Computed values

Ba3SrGa4Si4 (P-6m2) | DFT-LDA | N(E) within ~0.4 eV of E$_{F}$ 0.443 states/eV per atom
In$_{4}$GaAsSb$_{4}$ (Imm2, #44), -1.2% (001) biaxial strain | DFT-LDA | calculated band-gap energy 0.00 eV